Sc3Ga5BAl3N12 [P31m, no. 157] / HSE06 (remark: doubtful: it includes the strain energy of another functional's geometry) / energy of mixing from ScGa2AlN4 and ScB2AlN4 in the P3m1 structure: -1.630 meV/atom